DFT results

bare C54-TiSi2(001), O atom (bonded to Si and Ti of the surface) of reacted N2O (split into N2 (on Ti) and O (on Si and Ti)), coverage 0.64 per nm²
functional: r2SCAN+rVV10
remark: the thin slab distorts; the surface is metastable, as it has a lower form; other products may be lower
O–Si bond length to the surface: 1.67 Å
O–Ti bond length to the surface: 1.88 Å
z − z(top heavy atom of the adsorbate-free surface): 1.1 Å

3C-SiC (space group F-43m) with 0.926% of the Si atoms replaced by N (4.5×10²⁰ cm⁻³), periodically repeated neutral impurity with 3m point symmetry, at the pure host's r2SCAN lattice constants, SOC not included
functional: r2SCAN meta-GGA
remark: not checked against measurements
calculated mean energy of the majority-spin N p level in the gap (above the valence band edge): 0.98 eV
calculated bottom of the majority-spin N p level in the gap (above the valence band edge): 0.93 eV
calculated top of the majority-spin N p level in the gap (above the valence band edge): 1.00 eV
occupancy of the majority-spin N p level in the band gap: 100 %
share on N of the majority-spin N p level in the gap: 36 %

bare Mo(110) versus methylated amorphous SiO2 (a model of SiOCH), with 2.8 Si-CH3 and 1.4 OH per nm², initial uptake of MoCl5 after the inhibitor butanal (100 Pa; a layer with a one-molecule gap in each cell wherever it stays), precursor gas at 10 Pa
functional: transition-state theory on r2SCAN+rVV10 (no better than guessing on published processes)
remark: this method missed its lab check on sticking probabilities; first steps on ideal surfaces, not a film's selectivity; one patch of a glass that a learned potential made; the slab may have a lower form; this approach missed its lab check on selectivity; uptake on Mo(110) is rough
log10 of the ratio of the uptake rate on Mo(110) to that on SiOCH at 250 °C: 3.3
log10 of the ratio of the uptake rate on Mo(110) to that on SiOCH at 400 °C: 3.7

clean Ru(0001), reaction Ta(NMe2)5 → Ta(NMe2)4* + NMe2* (Ta(NMe2)5 = pentakis(dimethylamido)tantalum), A = 1.01 nm² per cell
functional: optB88-vdW//r2SCAN+rVV10
remark: r2SCAN+rVV10 missed its lab check on barriers; crowded by its periodic images
surface reaction barrier starting from the adsorbed state: 0.05 eV
transition-state energy referenced to the reactants at infinite separation: -1.54 eV

HfZrO4 in Pc, vacancy of Zr, net spin 0 μB at charge 0 and 1 μB at charge -1
functional: HISS
remark: the same atoms are lower as another defect; a lower electronic state was found; one vibration describes it poorly; the host also self-traps holes; such barriers missed their lab check, and real ones can be far lower
ΔE_b for hole capture, q = -1 (classical, from potential energy curves along the configuration coordinate): 0.44 eV

dissociation of adsorbed C2H5 into adsorbed CH3CH and H on the Al/Co-terminated CoAl(110) surface
functional: optB88-vdW//rev-vdW-DF2
remark: not checked against measurements
surface reaction energy ΔE, each adsorbate in its own cell: -0.34 eV

gas-phase ion-pair formation e⁻ + SiH3(SiMe3) → SiH3⁻ + SiMe3⁺ + e⁻
functional: ωB97M-V//ωB97X-D3(BJ)
remark: not checked against measurements
0 K thermochemical threshold energy: 8.01 eV

amorphous Si:H at 10 at.% H concentration (cell composition H12Si108), reaction Si-Si + H2 → Si-H + H-Si of one molecule with one Si-Si bond, at one 2.44 Å bond picked as typical, with the attacked Si bonded to 4 Si, and the leaving Si to 4 Si at angles of 99°, 107° and 132° to the bond, at the transition state
functional: r2SCAN+rVV10
remark: a learned potential made the glass; other bonds change too; the highest of 4 saddles
QTAIM charge of the attacked Si center: 0.37 e
Bader charge q(Si) of the leaving atom: -0.08 e
partial charge (Bader) on the attacking H of the molecule: -0.52 e
Bader charge of the transferred hydrogen: -0.71 e

fluorinated bixbyite In2O3(111), with 3.4 F per nm², reaction In(HCOO)2* + F* + HCOOH(g) → In(HCOO)3* + HF(g) at a top In atom (originally bonded to 3 O and 3 F), 1.78 nm² cell
functional: rev-vdW-DF2//r2SCAN+rVV10
remark: not checked against measurements; a state may be metastable
ligand-uptake reaction energy: 0.11 eV

initially bare Ge(100), with buckled dimers (p(2×2)), after adsorbing 4.7 F per nm², 1.28 nm² cell
functional: r2SCAN+rVV10
broken back-bond count per simulation cell: 0.0

ZrSi2 in Cmcm, interstitial Zr
functional: r2SCAN meta-GGA
remark: this method missed its lab check on diffusion in compounds; a lower path may exist
migration barrier along c: 0.55 eV
defect formation energy plus migration barrier along the c axis, stoichiometric crystal at 300 °C: 6.82 eV
saddle-point energy relative to the unreconstructed defect, along c: 0.55 eV

gaseous HfCl2, name: hafnium dichloride
functional: ωB97M-V//ωB97X-D3(BJ)
multiplicity of the electronic ground state: 1

formation of the C2F5⁺/CN⁻ ion pair in electron collisions with free C2F5CN molecules, parent molecule: pentafluoropropionitrile
functional: ωB97M-V//ωB97X-D3(BJ)
remark: not checked against measurements
0 K thermochemical threshold energy: 9.94 eV

hydroxylated rutile SnO2(110), with 4.7 terminal OH and 4.7 bridging OH per nm², after adsorbing 0.8 HF per nm², removal of one surface atom as H2O(g), surface area of 1.29 nm² per cell
functional: rev-vdW-DF2//r2SCAN+rVV10
remark: not checked against measurements; an upper bound; sensitive to the slab's thickness
removal energy at the easiest site found, with any ligands taken from the surface: 0.59 eV

free pair of neutral oxygen and zinc atoms, lowest-energy state found, classical scattering from the repulsive branch, as a function of c.m. collision energy
functional: scalar-relativistic r2SCAN
remark: not checked against measurements
transport cross section at 100 eV: 2.23 Å²
transport cross section at 300 eV: 1.27 Å²
transport cross section at 1000 eV: 0.617 Å²
transport cross section at 3000 eV: 0.279 Å²

C2H2* + O* -> CHC* + OH* on Rh (111)
functional: r2SCAN+rVV10//rev-vdW-DF2
remark: the same calculation in rev-vdW-DF2 missed its lab check; the slab's lower magnetic state isn't used
E_TS − E_IS, with the reactants adsorbed separately as the initial state: 1.80 eV

the gas-phase reaction SiI3N(C(CH3)(NCH3))(CH3) → SiIN(C(CH3)(NCH3))(CH3) + I2
functional: ωB97M-V//PBE0-D3(BJ)
remark: not checked against measurements
Δ_rH(298 K): 238.9 kJ/mol

beta-Ga2O3, Ag_Ga, Ga site surrounded by 6 O atoms averaging 2.00 Å away, m_tot(q = +2) = 0 μB, m_tot(q = +1) = 1 μB
functional: HISS + one-dimensional multiphonon theory with HSE06 coupling
remark: a lower electronic state was found; the host also self-traps holes; the repulsion is overstated; depends on where the coupling is taken; such values missed their lab check badly, and real capture can be far faster
hole capture cross-section σ_p at room temperature via direct multiphonon emission, defect charge q = +1 before capture: 1.2e-20 cm²

gas-phase reaction Hf(MeCp)2(CH3)2 + B(OH)(OSiH3)2 → Hf(OB(OSiH3)2)(MeCp)(CH3)2 + MeCpH, second reactant: a molecular model of boron's hydroxyl; surface modeled: silica; MeCpH: 1-methylcyclopentadiene
functional: transition-state theory with Eckart tunneling on PBE0-D3(BJ)//ωB97X-D3(BJ)
remark: not checked against measurements; part of the path wasn't followed, so the barrier may be higher
log10 of the high-pressure-limit rate constant (cm³ molecule⁻¹ s⁻¹) at 100 °C: -26.0
log10 of the high-pressure-limit rate constant (cm³ molecule⁻¹ s⁻¹) at 200 °C: -24.0
log10 of the high-pressure-limit rate constant (cm³ molecule⁻¹ s⁻¹) at 300 °C: -22.7
log10 of the high-pressure-limit rate constant (cm³ molecule⁻¹ s⁻¹) at 400 °C: -21.7

second transition state (TS2) for breaking the Si-N bond of the Si3N4 model cluster Si(NHSiH3)2F-NHSiH3 with NH2O⁻(aq), 3 further explicit waters, etchant at 1 mol/L, associative path; at this point: H transfer
functional: ωB97M-V/SMD//B3LYP-D4
Wiberg bond index (WBI) for the Si-N bond to the departing group: 0.50
IAO charge on the central Si atom: 1.76 e
leaving-nitrogen IAO charge: -1.03 e

missing oxygen atom in amorphous Ga-Zn oxide with an Ga-to-Zn atomic ratio of 1:5, realization no. 1 of the 150-atom cell
functional: DD-PBE0
remark: a learned potential made the glass; not checked against measurements; corrected for the glass's own relaxation
trap depth below E_C of the (+2/0) level, with the energetically preferred site taken for each charge: 0.38 eV

substitutional N at the O site in amorphous InGaZnO4, oxygen position formerly bound to gallium (2.02 Å) and indium (2.11, 2.16, 2.29 Å), electron chemical potential at the CBM, atomic references ½N2 and ½O2
functional: r2SCAN meta-GGA
remark: a learned potential made the glass; not checked against measurements, and a related check on crystals missed; one site in one model
formation energy of the defect in the -1 charge state: 4.19 eV

dimerized Si0.5Ge0.5(100)-(2×1) with all dimer atoms singly capped by hydrogen, etch step (*Ge)2(*GeH)SiF + HF(g) → (*Ge)(*GeH)SiF2 + *GeH (HF breaking the Si-Ge back bond), at the silicon atom that originally has one 1.61 Å Si-F bond and 2.38, 2.39 and 2.45 Å Si-Ge bonds, losing the 2.39 Å bond, 1.22 nm² per cell
functional: RPBE//r2SCAN+rVV10
remark: r2SCAN+rVV10 missed its lab check on barriers; one random arrangement of the alloy
E_act (adsorbed reactants → TS): 1.50 eV
ΔE‡ measured from the separated reactants: 1.44 eV
reverse barrier: 1.79 eV

the reaction CH3C(CH)OH* → CH3C(C)OH* + H* on Ir(211)
functional: harmonic transition-state theory on optB88-vdW//rev-vdW-DF2
remark: the same calculation in rev-vdW-DF2 missed its lab check on barriers
log10 of the forward rate constant in s⁻¹ at 200 °C: 5.0
log10 of the forward rate constant in s⁻¹ at 300 °C: 6.3
log10 of the forward rate constant in s⁻¹ at 400 °C: 7.3
log10 of the reverse reaction rate per site in s⁻¹ at unit coverages and 300 °C: 3.6